transition-state theory on optB88-vdW//r²SCAN+rVV10 gives the reaction [C5H9O2]* + HfCp(NMe2)3 → NMe2* + [C5H9O2]Hf(C5H5)(NMe2)2 (HfCp(NMe2)3 = (cyclopentadienyl)tris(dimethylamido)hafnium) at a full inhibitor layer of pivalic acid (bound by tBuCOOH + OH* → C5H9O2* + H2O; 2.8 per nm²) on a-SiO$_{2}$ with an OH site density of 4.1 sites/nm² (1.45 nm² supercell, gas pressure 10 Pa) (remark: not checked against measurements; a spectator ligand has slipped on or left its metal; one patch of a glass that a learned potential made; the slab has a lower form; with estimated vibrations) a log10 of the site-normalized net reaction rate in s⁻¹ at 150 °C, with competing channels neglected of -20.6, a log10 of the site-normalized net reaction rate in s⁻¹ at 250 °C, with competing channels neglected of -17.8 and a log10 of the site-normalized net reaction rate in s⁻¹ at 350 °C, with competing channels neglected of -15.9.

transition-state theory on HSE06-D3(BJ)//r²SCAN+rVV10 predicts that the reaction N-[C6H12BO2]* + MoO2Cl2 → N-MoOCl2(O[C6H12BO2])* at a full inhibitor layer of pinacolborane (bound by HBpin + H* → BC6H12O2* + H2; 1.7 per nm²), less one molecule per cell, on amorphous Si$_{3}$N$_{4}$ with 4.3 NH$_{2}$ and 4.3 NH per 100 Å² of surface (1.16 nm² supercell, gas pressure 10 Pa) (remark: not checked against measurements; its edge-sharing tetrahedra may be unusually reactive; one patch of a glass that a learned potential made; the product can fall back, so it assumes a further step that takes 1 s; the slab has a lower form; with estimated vibrations) has a log10 of the site-normalized net reaction rate in s⁻¹ at 250 °C, with competing channels neglected of -11.0, a log10 of the site-normalized net reaction rate in s⁻¹ at 400 °C, with competing channels neglected of -6.2 and a log10 of the site-normalized net reaction rate in s⁻¹ at 550 °C, with competing channels neglected of -5.6.